{"formula": "defect chalcopyrite cadmium gallium telluride", "xc": "r²SCAN+rVV10's gap, shifted by Allen-Heine-Cardona theory (r²SCAN) and a learned potential's expansion (of a structure that only it relaxed)", "band gap at 300 K using r2SCAN phonons [eV]": 1.45}